Formula  Symmetry  Functional  Remark  ΔEf [eV/atom]
BaAlGaSiSe6  P1  SOGGA11  doubtful: it includes the strain energy of another functional's geometry  -0.83
PbHg4S4Se  R3m  GGA-PBEsol  -  -0.20
Li₂NaPBr₆  R3̄  r²SCAN  -  -1.25
AuRb₄Br₃  Cmmm  GGA-PBEsol  -  -1.40
B₄PN₃  Imm2  rVV10  -  -0.72
BiSnIn₂Ag  P3m1  HSE06  -  0.09
CuTiHf  P4/mmm  GGA-PBEsol  -  -0.12
CuYAs  P6̄m2  r²SCAN  -  -1.04
SiGe₅N₈  Cc  GGA-PBEsol  -  -0.34
In2SeMoO8  Cmmm  r²SCAN+D3(BJ)  -  -1.53
PtNb  P4/mmm  PET-OMAD-S (machine-learned potential)  -  -0.65
ScSi₂NbO₈  I4̄m2  r²SCAN  -  -3.19